Crystal, Space group, Case, Method, BEEF-vdW ensemble spread of the F* binding energy [eV]
palladium aluminum telluride Pd2AlTe, P4/nmm, (001) slab, the study of adsorption in BEEF-vdW (on RPBE's structures), 0.27
titanium gold carbide Ti2Au2C, P-3m1, "(0001) slab, slab: large", the study of adsorption in BEEF-vdW (on RPBE's structures), 0.21